amorphous gallium-zinc oxide (1:5 Ga:Zn), O atom (bonded to 2 Ga and 1 Zn; 2.53 Å from the defect) at an O vacancy (charge +2; the missing O was bonded to 1 Ga and 3 Zn; nearest metals Zn at 2.3 Å, Zn at 2.4 Å, Ga at 2.7 Å, Zn at 2.7 Å and Zn at 3.2 Å)
functional: DFT (r2SCAN)
remark: not checked against measurements; a learned potential made the glass; without the cell's charged background, about 0.2 eV higher per unit of positive charge; with the core hole its sign may differ
initial-state O 1s core-level shift (CLS) from the mean O binding energy in the defect-free film: 0.12 eV
O 1s binding energy shift in the initial-state approximation, relative to the same atom without the defect: 0.11 eV

NH adlayer on Si-terminated NbSi2(10-12), periodic surface cell of 1.53 square nanometres
functional: optB88-vdW//rev-vdW-DF2
remark: not checked against measurements
average formation energy per adsorbate at a coverage of 0.7 nm⁻², relative to gas-phase NH3 and H2: -1.13 eV

hydroxylated MgO(111), 13.1 bridging OH/nm², reaction O-H* + Hf(NMe2)4 → O-Hf(NMe2)3* + HNMe2 (first ligand exchange), 0.91 nm² simulation cell
functional: ωB97M-V//r2SCAN+rVV10
remark: not checked against measurements; includes a rearrangement after desorption
ΔE_des of the gaseous product: -0.06 eV

gas-phase reaction Sr(C5Me5)2 + NH3 → Sr(C5Me5)(NH2) + C5Me5H
functional: ωB97M(2)//PBE0-D3(BJ)
remark: not checked against measurements; the saddle lies below the separated products; the barrier from the reactants' complex may be much higher
enthalpy of activation at 298 K (one step, relative to separated reactants): 62.8 kJ mol⁻¹